a-Al-Na-Si-O (cation ratio Al:Na:Si = 43:29:28)
functional: r2SCAN with HSE06's shift
remark: a learned potential made the glass
calculated Tauc gap: 5.70 eV
real part of the refractive index at 633 nm: 1.534

a-Si-Na-B-Ba-O (cation ratio Si:Na:B:Ba = 36:30:22:12)
functional: r2SCAN with HSE06's shift
remark: a learned potential made the glass
calculated Tauc gap: 5.99 eV
real part of the refractive index at 633 nm: 1.543

a-(Hf0.69Ti0.31)O2
functional: r2SCAN with HSE06's shift
remark: a learned potential made the glass
calculated Tauc gap: 4.36 eV
real part of the refractive index at 633 nm: 2.168

a-Si34.8Ca8.2O15.4N41.6
functional: r2SCAN with HSE06's shift
remark: a learned potential made the glass
calculated Tauc gap: 4.66 eV
real part of the refractive index at 633 nm: 1.932